Calculated properties

Q: What does DFT-r2SCAN give for Ga₄CuRh₃La₂ (P4̄m2)?
A: The elastic constant (C11) is 142 GPa, the elastic constant (C12) is 92.1 GPa, the elastic constant (C13) is 108 GPa, the elastic constant (C33) is 149 GPa, the elastic constant (C44) is 28.3 GPa and the elastic constant (C66) is 0.2 GPa.

Q: What does DFT-r2SCAN give for Zr4NiRu (I422)?
A: The interband ε2 (3 eV) is 16 and the interband ε2 (5 eV) is 8.6.

Task: estimate the DFT-r2SCAN result for AgMg₄Ba (Pmma).
Answer: computed band gap 0.00 eV

Q: What does DFT-r2SCAN give for Ca₆N₂Se₃ (R3̄c)?
A: The electron density of states mass is 0.31 m_e, the effective density of conduction states at 300 K is 4.3e+18 per cm³, the distance to the next conduction band is 0.21 eV, the hole mass is 0.86 m_e, the hole density of states mass is 1.1 m_e and the effective density of valence states at 300 K is 2.7e+19 per cm³.

Q: What does DFT-r2SCAN give for NbTa₂Ti₃C₆ (C2/m)?
A: The formation energy is -0.88 eV/atom.

Q: What does r2SCAN+U give for Cu₇AgF₁₂ (R3̄)?
A: The states at the Fermi level is 0.53 per eV per atom.

Q: What does r2SCAN shifted to the HSE06 gap give for LiCaPuF8 (C2)?
A: The refractive index at 589 nm (at 25° from a) is 1.64, the refractive index at 589 nm (at 62° from c) is 1.70 and the refractive index at 589 nm (along b) is 1.71.

Task: estimate the DFT-r2SCAN result for RuMn₄W (F4̄3m).
Answer: states at the Fermi level 0.80 per eV per atom

Q: What does DFT-r2SCAN give for Ti5C4O (C2/m)?
A: The shear modulus is 192 GPa, the Young's modulus is 460 GPa, the Poisson ratio is 0.20, the density is 5.01 g/cm³, the hydrostatic bulk modulus is 255 GPa and the universal anisotropy index is 0.00.

Q: What does DFT-r2SCAN give for PdMoNb₂ (P4/mmm)?
A: The mean Bader charge (Nb) is 0.83 e, the mean Bader charge (Mo) is -0.52 e and the mean Bader charge (Pd) is -1.15 e.

Q: What does DFT-r2SCAN give for In3GeO6 (Cmc21)?
A: The permittivity at 633 nm (ε1) is 0.57 and the permittivity at 633 nm (ε2) is 0.47.

Q: What does DFT-r2SCAN give for hexagonal tungsten mononitride (P6̄m2) (remark: metallic, and in good metals electrons carry most of the heat)?
A: The bulk over shear modulus is 2.30, the longitudinal sound speed is 6.28 km/s, the transverse sound speed is 3.30 km/s, the mean sound speed is 3.69 km/s, the Debye temperature is 506 K and the minimum lattice thermal conductivity is 1.5 W/(m K).

Task: estimate the DFT-r2SCAN result for La2NiPt3Sn4 (P-4m2).
Answer: mean Bader basin volume (La) 22.9 Å³, mean Bader basin volume (Ni) 17.0 Å³, mean Bader basin volume (Pt) 26.0 Å³ and mean Bader basin volume (Sn) 20.5 Å³

Task: estimate the r2SCAN+U result for V₆O₇F₅ (P1).
Answer: computed least direct gap 0.68 eV

Task: estimate the r2SCAN+U+rVV10 shifted to the HSE06 gap result for CsBiCo2Cl8 (R-3).
Answer: refractive index at 589 nm (across c) 1.92 and refractive index at 589 nm (along c) 1.94

Q: What does r2SCAN+U give for UCaRbBr₆ (P3̄1c)?
A: The other spins edge below the valence band top is 2.54 eV and the other spins edge above the conduction band bottom is 0.51 eV.